Computed values

DFT (PBEsol) predicts that the (001) surface plane of RuPd2NiGe2 (P-4m2, #115) (19.2 Å film) has a calculated bandgap energy of 0.00 eV. DFT (PBEsol) gives a sheet of TaPtS4 a calculated bandgap energy of 0.00 eV. r2SCAN meta-GGA gives the (010) surface of TiMo (Cmmm) (9.3 Å film) a calculated bandgap energy of 0.00 eV. PBE+D3(BJ) predicts that the (11-20) surface plane of CdZnSeTe (P3m1, #156) (4.3 Å film) has a calculated bandgap energy of 2.48 eV.